Simulation summary

BaMg₂AgZn (space group I4mm, No. 107); vdW-DF; enthalpy of formation: -0.29 eV atom⁻¹
Cs₂MgPbTe₄ (space group I4̄2m, No. 121); HSE06 hybrid DFT (remark: doubtful: it includes the strain energy of another functional's geometry); enthalpy of formation: -0.81 eV atom⁻¹
CdGa₂SiAs₄ (space group I4̄2m, No. 121); LAK (remark: doubtful: it includes the strain energy of another functional's geometry); enthalpy of formation: -0.32 eV atom⁻¹
YScZn₂Ga₂ (space group P3̄m1, No. 164); r2SCAN meta-GGA; enthalpy of formation: -0.64 eV atom⁻¹
NbNi₆Sn (space group P4/mmm, No. 123); r2SCAN meta-GGA; enthalpy of formation: -0.20 eV atom⁻¹
Ti₄AlN₂S (space group P6̄m2, No. 187); rSCAN; enthalpy of formation: -1.54 eV atom⁻¹
MgScRh₄ (space group F4̄3m, No. 216); r²SCAN+rVV10; enthalpy of formation: -0.51 eV atom⁻¹
ReB2-type RuB2 (space group P63/mmc); RPA@r²SCAN; enthalpy of formation: -0.25 eV atom⁻¹
Pt₃SSe₅ (space group R3, No. 146); HSE06+D3(BJ) (remark: doubtful: it relaxed to a cell whose proportions differ from the given one's by over 8%); enthalpy of formation: -0.48 eV atom⁻¹
Pb6S2Te3Se (space group Cm); r²SCAN+rVV10 (remark: doubtful: it includes the strain energy of another functional's geometry); enthalpy of formation: -0.59 eV atom⁻¹
LaLu₃S₈ (space group P1, No. 1); r2SCAN meta-GGA; enthalpy of formation: -1.97 eV atom⁻¹
NaRbTe (space group F4̄3m, No. 216); r2SCAN meta-GGA; enthalpy of formation: -1.07 eV atom⁻¹
HfNbInC (space group P3̄m1, No. 164); SevenNet-l3i5 (machine-learned potential); enthalpy of formation: -0.59 eV atom⁻¹
LiSeAsS (space group Pm, No. 6); vdW-DF2; enthalpy of formation: -0.71 eV atom⁻¹
Nb₂TiSnS₈ (space group P1̄, No. 2); optB86b-vdW (remark: doubtful: it includes the strain energy of another functional's geometry); enthalpy of formation: -1.04 eV atom⁻¹
GaP₃ (space group R3̄m, No. 166); HSE06 hybrid DFT (remark: doubtful: it includes the strain energy of another functional's geometry); enthalpy of formation: -0.10 eV atom⁻¹
KRb₂Cu₃As₂ (space group R3̄m, No. 166); r2SCAN meta-GGA; enthalpy of formation: -0.35 eV atom⁻¹
Pb5SSeTe3 (space group R3m); GGA-PBEsol; enthalpy of formation: -0.43 eV atom⁻¹
SrAlSiN₃ (space group P2₁, No. 4); vdW-DF3-opt1 (remark: doubtful: it includes the strain energy of another functional's geometry); enthalpy of formation: -1.50 eV atom⁻¹
Ti₄CN₃ (space group Cmmm, No. 65); HSE06 hybrid DFT (remark: doubtful: it includes the strain energy of another functional's geometry); enthalpy of formation: -1.69 eV atom⁻¹
ZrNbAl4 (space group F-43m); HSE06 hybrid DFT; enthalpy of formation: -0.48 eV atom⁻¹
LaCu₄Zn₂ (space group I4/mmm, No. 139); PET-OMat-S (machine-learned potential); enthalpy of formation: -0.21 eV atom⁻¹
Ba2AuCu (space group P4/mmm); DFT-LDA; enthalpy of formation: -0.27 eV atom⁻¹
LaRuSi (space group P4/nmm, No. 129); r2SCAN meta-GGA; enthalpy of formation: -0.86 eV atom⁻¹